Q: What does transition-state theory on rev-vdW-DF2//r2SCAN+rVV10 give for the reaction [C4H7O]* + Ru(PhEt)(Et-chd) → [C4H7O]Ru(PhEt)* + Et-chd (Ru(PhEt)(Et-chd) = (1-ethyl-1,4-cyclohexadiene)(ethylbenzene)ruthenium) at a full inhibitor layer of butanal (bound by butanal → C4H7O* + ½ H2; 3.8 per nm²), less one molecule per cell, on bare Ru(0001) (1.57 nm² cell, gas at 10 Pa) (remark: not checked against measurements; from a constrained structure, not a true saddle; with estimated vibrations)?
A: The Arrhenius activation energy Ea with the adsorbed state as initial state, T = 250 °C is 1.70 eV, the log10 of the rate constant from the adsorbed state in s⁻¹ at 250 °C is -1.4 and the log10 of the reactive uptake coefficient at 250 °C is -14.1.

Q: What does ωB97X-D3(BJ) give for gaseous Al(NMe3)⁺ (singlet, cation of: (trimethylamine)aluminium)?
A: The Al–N distance is 2.071 angstrom.

Task: estimate the LAK on r2SCAN geometries result for an O atom (neighbours Ga at 1.84 Å (which has 4 O), Ga at 1.96 Å (3 O), Zn at 2.10 Å (4 O), Ga at 2.33 Å (5 O); 2.71 Å from the defect) at an O vacancy (charge +1; the missing O was bonded to 1 In and 2 Ga; nearest metals Ga at 1.7 Å, In at 2.7 Å, Ga at 2.9 Å, Ga at 3.0 Å and Zn at 3.1 Å) in amorphous oxide with a metal composition of In:Ga:Zn = 1:2:1 (remark: a learned potential made the glass; this form is never the stable one in HSE06).
Answer: s-channel spin population in the atom's projector augmented-wave sphere 0.006 electrons and atomic p spin population (PAW sphere) 0.051 electrons

Task: estimate the DD-RSH-CAM result for Er on Hf's site in HfO2 [Pca21] (remark: a further charge may be stable; this method missed its lab check).
Answer: highest thermodynamically stable charge state 1 e and lowest stable charge state -1 e